| formula | symmetry | system | theory | remark | result |
|---|---|---|---|---|---|
| model SiOCH: methylated a-SiO2, 2.8 Si-CH3 nm⁻², 1.4 OH nm⁻² | - | reaction O-[C4H12NSi]* + HfCl4 → O-HfCl3* + [C4H12NSi]Cl at a full inhibitor layer of bis(dimethylamino)dimethylsilane (bound by SiMe2(NMe2)2 + H* → SiC4H12N* + C2H7N; 0.7 per nm²), A = 1.45 nm² per cell | ωB97M-V//r²SCAN+rVV10 | not checked against measurements; one patch of a glass that a learned potential made; the slab may have a lower form | transition-state energy relative to the separated reactants 1.18 eV; activation barrier from the adsorbed state 1.72 eV; final-state energy with products adsorbed, relative to reactants at infinite separation -0.72 eV; net reaction energy with reactants and products at infinite separation 0.16 eV |
| a-InGaO (In:Ga = 1:5) | - | O atom (bonded to 3 Ga; 2.88 Å from the defect) at interstitial H (charge -1; as H on metal; nearest metals Ga at 1.6 Å, Ga at 2.6 Å, Ga at 3.1 Å, Ga at 3.2 Å and Ga at 3.3 Å) | HSE06 on r²SCAN geometries | such values missed their lab check; a learned potential made the glass; usually not the lowest form at this charge | C_Q(¹⁷O) 5.96 MHz |
| initially bare amorphous HfO2, after adsorbing 0.8 HF per nm² | - | 1.20 nm² cell | HSE06//r²SCAN+rVV10 | one patch of a glass that a learned potential made | valence-band maximum (VBM) of the upper half-slab on the absolute vacuum scale -7.71 eV; vacuum-referenced CBM projected on the upper half of the slab -2.24 eV |
| OH-terminated amorphous Al2O3 (7.2 OH nm⁻²) | - | C atom (bonded to H and 2 N; one of 2 alike) of intact adsorbed 1,2,4-triazole, θ = 0.90 nm⁻² | PBEsol ΔSCF on r²SCAN+rVV10 geometries | not checked against measurements; one small patch, and a learned potential made the glass; the surface is metastable, as it has a lower form; less sure, as electrons probably drifted into a level that the hole pulls down | core-level C 1s binding-energy shift (relative to C bonded to H and 2 N in gaseous triazole, 1.32 and 1.36 Å from its heavy neighbours) -0.14 eV |
| Ge-substituted ZnO (P63mc, Zn-site dopant fraction 2.08%, dopant density 8.8×10²⁰ cm⁻³) | - | neutral dopants arranged periodically, fixed undoped r2SCAN cell, without spin-orbit interaction | DFT (r2SCAN) | the same calculation in HSE06 missed its lab check | calculated change in E_g on adding as many electrons to the undoped host in jellium -0.037 eV; absorption-edge blueshift for the pristine host with as many added electrons and a uniform compensating background 1.621 eV; optical effective mass of the undoped host with the same number of electrons added in a jellium background 0.522 m0; intraband plasma frequency of the pure host at equal electron doping with a homogeneous neutralizing background 2.16 eV |
| Ge (germanium) | Fd-3m, no. 227 | under uniaxial strain perpendicular to (111), in-plane lattice parameters fixed | RPBE | not checked against measurements | ideal strength under uniaxial strain (first maximum of the true stress) 10.7 GPa; engineering strain corresponding to the ideal tensile strength 16.5 % |
| low-density non-crystalline InGaZnO4 (mass density 5.53 g/cm³) | - | O atom (neighbours Zn at 1.88 Å (which has 2 O), Zn at 1.89 Å (4 O), In at 2.14 Å (5 O); 3.3 Å from the defect) at an O vacancy (charge 0; the missing O was bonded to 2 In, 1 Ga and 1 Zn; nearest metals Zn at 1.5 Å, Ga at 1.6 Å, In at 2.3 Å, In at 2.6 Å and Zn at 3.8 Å), broadening = 1 eV, energy calibrated to expt. ZnO peak | r²SCAN with a full core hole | not checked against measurements; a learned potential made the glass | σ_peak (O K-edge absorption, 1st of 3 peaks) 1.02 Mb; σ_peak (O K-edge, 2nd of 3 peaks) 0.63 Mb; photoabsorption cross-section σ at the 3rd of 3 O K-edge peaks 0.52 Mb |
| bare Mo(110) slab | - | full inhibitor layer of trimethylamine (bound by NMe3 → C3H8N* + ½ H2), 1.54 nm² surface unit cell, packing density 3.3 molecules/nm² | rev-vdW-DF2//r²SCAN+rVV10 | r2SCAN+rVV10 missed its lab check on layers' densities and losses; its electronic state is in doubt | mean ΔE_rxn per molecule -0.93 eV; reaction energy for refilling the vacancy left by the most weakly bound molecule -0.56 eV |
| an isolated pair of neutral H and As atoms | - | lowest electronic state found, positive if the As end is positive | scalar-relativistic r²SCAN | - | electric dipole moment at an internuclear distance of 0.25 Å -0.45 D; electric dipole moment at an internuclear distance of 0.3 Å -0.52 D; electric dipole moment at an internuclear distance of 0.35 Å -0.61 D; electric dipole moment at an internuclear distance of 0.4 Å -0.72 D; electric dipole moment at an internuclear distance of 0.45 Å -0.84 D; electric dipole moment at an internuclear distance of 0.5 Å -0.97 D |
| F_i defect in amorphous In-Zn oxide, cation ratio In:Zn = 1:3 | - | at a site where it rests at charge -1 as a fluoride ion, with F bonded to In at 2.27 Å, Zn at 2.31 Å, Zn at 2.34 Å, In at 2.39 Å, Fermi level at the conduction band minimum, against ½F2 | hybrid DFT (HSE06) | a learned potential made the glass; not checked against measurements; one site in one model | defect formation energy, q = -1 -2.56 eV |
| an isolated pair of neutral Fe and Ru atoms | - | lowest electronic state found, relative to the separate atoms | scalar-relativistic Hartree-Fock | not checked against measurements | interaction energy ΔE_int at 1.2 Å 43.01 eV; interaction energy ΔE_int at 1.3 Å 28.49 eV; interaction energy ΔE_int at 1.4 Å 20.17 eV; interaction energy ΔE_int at 1.5 Å 14.60 eV; interaction energy ΔE_int at 1.6 Å 10.28 eV; interaction energy ΔE_int at 1.8 Å 5.225 eV |
| amorphous In-Ga-Zn-O (In:Ga:Zn = 4:2:3) | - | In atom (bonded to 5 O; 2.97 Å from the defect) at an O vacancy (charge 0; the missing O was bonded to 1 In, 1 Ga and 1 Zn; nearest metals Ga at 1.6 Å, Zn at 1.7 Å, In at 2.3 Å, In at 3.0 Å and Zn at 3.1 Å) | LAK on r²SCAN geometries | such values missed their lab check, which had only other elements; a learned potential made the glass; the sign means little, as η is near 1 | C_Q(¹¹⁵In) -293 MHz |